compound & case & method & length of the additional W-Al bond between the two reactants [Å] & W–Al Mayer BO (additional inter-reactant bond) & length of the additional W-H bond between the two reactants [Å] & W–H Mayer BO (additional inter-reactant bond) & length of the additional Cl-Al bond between the two reactants [Å] & Cl–Al Mayer BO (additional inter-reactant bond) \\
\hline
product complex of the vapor-phase ligand redistribution WHCl₄ + AlH₃ → WH₂Cl₃ + AlH₂Cl & doublet & ωB97X-V & 2.91 & 0.30 & 1.78 & 0.56 & 2.24 & 0.74 \\